Computed values

[rev-vdW-DF2] reaction AlH(CH₃)₂Cl* + Rh(PF₃)₂* → Al(CH₃)₂Cl* + RhH(PF₃)₂* on the Al/Rh-terminated RhAl(110) surface (remark: this method puts whole depositions too far uphill; a bond is so stretched that an adsorbate may be little more than its pieces): ΔE of reaction with adsorbates at infinite separation = 0.24 eV
[rev-vdW-DF2] pseudomorphic iron on face-centred cubic cobalt (111) (remark: the same calculation in r2SCAN+rVV10 missed its lab check on wetting): ΔE per atom for adding monolayer 3 from unstrained bulk metal = 0.15 eV